Ru2Al9 (P21/c) by DFT (r2SCAN) => Ru–Al nearest-neighbor distance 2.46 Å